Computed values

We ran HSE06 on Au on Ga's site in wurtzite GaN [P63mc] (charge +1, spin 3/2, about C3v symmetry, nucleus: Ga with 4 N at 1.93 to 1.96 Å, 3.25 Å from the atom with the most spin, mean of 3 alike) (remark: the isotropic part lacks core polarization) and found that its isotropic hf interaction constant a of ⁶⁹Ga is -16.9 MHz and its axial hyperfine coupling constant b of ⁶⁹Ga (with A∥ = a + 2b) is 0.85 MHz.
When interstitial O near the interface of amorphous Al2O3 on amorphous InGa3Zn2O8 (6.9 Å into the amorphous InGa3Zn2O8 from interface 2, bonded to 2 O at charge +2, bonded to 1 Ga + 2 In at charge -2) is calculated with HSE06 (remark: one site in one model; a metastable level; includes a wider rearrangement of the stack; the defect moves or rebonds away from this site; its depth differs with its charge; this method missed its lab check), the (+1/-2) charge transition level above the a-InGa₃Zn₂O₈ VBM is 1.63 eV.
When a Zr atom (bonded to 6 O at 2.04 to 2.43 Å and 1 Zr at 3.28 Å; 2.0 Å from the defect's centre; 4.2 Å into the orthorhombic Hf0.5Zr0.5O2 from the interface) at an O vacancy (charge -2; 5.9 Å into the orthorhombic Hf0.5Zr0.5O2 from the interface) in a stack of o-Hf₀.₅Zr₀.₅O₂(100) on a-SiO₂ is calculated with PBEsol ΔSCF on HSE06 geometries (remark: atoms' shifts narrowly missed their lab check; one small model of the interface; the alloy is an ordered stand-in), the EB(Zr 3d, with defect) − EB(Zr 3d, same atom without defect) is -2.01 eV, the initial-state component of the Zr 3d CLS vs. the same atom in the defect-free cell is -1.09 eV and the final-state relaxation contribution to the Zr 3d BE shift vs. the same atom with no defect is -0.92 eV.
When a Na-for-Zr substitution (Na_Zr) in hafnium zirconate [P2₁] (alloy with ordered site occupancies) is calculated with G₀W₀@r²SCAN + r²SCAN relaxation energies (remark: the host's gap may be too narrow; the carriers probably lie mostly on the host's atoms; not converged with the cell's size; not checked against measurements), the charge-state transition level (1+/1-) referenced to the VBM is 1.10 eV.
When an O atom (bonded to 3 Ga and 1 Zn; 2.77 Å from the defect) at an O vacancy (charge 0; the missing O was bonded to 3 Ga; nearest metals Ga at 1.4 Å, Ga at 1.6 Å, Ga at 2.0 Å, Ga at 2.8 Å and Zn at 3.1 Å) in amorphous Ga-Zn oxide (Ga:Zn = 5:1) is calculated with HSE06 on r²SCAN geometries (remark: such values missed their lab check; a learned potential made the glass; the sign means little, as η is near 1), the ¹⁷O NMR quadrupolar coupling parameter C_Q is -3.38 MHz.
When MoO₂Br₂* → MoO₂Br* + Br* on the Si-terminated tetragonal MoSi₂(112) surface with 6.5 CH₃/nm² preadsorbed (1.24 nm² of surface per periodic cell) is calculated with RPBE//rev-vdW-DF2 (remark: the layer has a lower arrangement that the search missed; the saddle has no imaginary mode on a rigid slab; the surface itself rearranges; the layer rearranges into a higher form than its reference, and a lower one may exist; may include a further rebuilding of the surface), the energy of the activated complex relative to the reactant in the gas phase is 1.67 eV and the ΔΔE_TS (covered − clean, each vs. gas phase) is 2.99 eV.
We ran r²SCAN on NiAl [Pm-3m] (under a constant hydrostatic tension of 2 GPa, in tension along [100], other stresses relaxed, stress and strain counted from the hydrostatic state) and found that its transverse strain perpendicular to the loading direction and to [010] at 30% tensile strain is -9.5 %, its transverse strain perpendicular to the loading direction and to [010] at 32.5% tensile strain is -9.8 %, its transverse strain perpendicular to the loading direction and to [010] at 35% tensile strain is -10.1 % and its transverse strain perpendicular to the loading direction and to [010] at 37.5% tensile strain is -10.3 %.
When an O atom (bonded to 1 In and 2 Ga; 2.45 Å from the defect) at interstitial H (charge +1; as a hydroxyl; nearest metals Zn at 2.3 Å, Zn at 2.4 Å, Ga at 2.4 Å, Ga at 2.5 Å and In at 3.0 Å) in amorphous In-Ga-Zn oxide (In:Ga:Zn = 2:3:1) is calculated with LAK on r²SCAN geometries (remark: such values missed their lab check; a learned potential made the glass), the ¹⁷O NMR quadrupolar coupling parameter C_Q is 3.72 MHz.
We ran r²SCAN ΔSCF on r²SCAN+rVV10 geometries on a surface Al atom (bonded to 3 O, H and Cl; 1.9 Å below the adsorbate-free surface's top heavy atom) beside the adsorbed product of the step O-H* + SiH2(NEt2)2 → O-SiH2(NEt2)* + HNEt2 on chlorinated alpha-Al₂O₃ (0001) with 5.1 terminal Cl per nm² plus 5.1 bridging OH per nm² (coverage = 0.73/nm2) (remark: its lab check passed, but had no case like this; the product may have lower forms) and found that its Al 2p3/2 binding energy shift relative to the substrate peak is 0.11 eV, its initial-state contribution to the substrate-referenced aluminum 2p3/2 binding-energy shift is 0.09 eV and its final-state (screening) contribution to the Al 2p3/2 binding energy shift from the substrate line is 0.02 eV.
We ran PBEsol ΔSCF on r²SCAN+rVV10 geometries on a surface Rh atom (bonded to 9 Rh, and to Cl and Mo of the adsorbate; 0.2 Å above the adsorbate-free surface's top heavy atom; one of 2 alike) beside intact adsorbed MoCl5 on bare Rh(111) (coverage 1.01 per nm²) (remark: its lab check passed, but had no case like this; includes a rearrangement of the slab) and found that its Rh 3d5/2 binding energy (referenced to the Fermi level, calibrated to one measured line) is 307.05 eV and its Rh 3d5/2 binding energy shift relative to the substrate peak is -0.16 eV.
We ran RPBE on three-coordinated Si defect (2 × Si, 1 × O neighbors) near the interface of Si(001) with HfO₂ (0.6 Å into the Si from interface 2, the lower (001) face of Si against HfO2, total charge 0, reaction: Si-H + H2O → Si-OH + H2) (remark: one path at one site in one model; not checked against measurements) and found that its forward activation energy is 1.49 eV, its Ea,rev is 2.36 eV and its energy difference between final and initial states, E_f − Ei is -0.86 eV.
We ran rev-vdW-DF2//r²SCAN+rVV10 on the reaction O-SiH2Me* + O3 → O-SiHMe(OOOH)* (oxidant's insertion; following O-H* + SiH3Me → O-SiH2Me* + H2; the grafted Si is bonded to one O of the surface) on α-cristobalite SiO₂(101) surface with a single-silanol density of 4.9 nm⁻² (cell cross-section 1.63 nm² parallel to the surface) (remark: not checked against measurements; its electronic state is in doubt; one determinant describes ozone poorly) and found that its activation barrier from the adsorbed state is 0.17 eV, its ETS relative to separated reactants is -0.13 eV, its Ea,rev is 3.16 eV and its overall activation energy, largest rise from any state to a later one is 0.17 eV.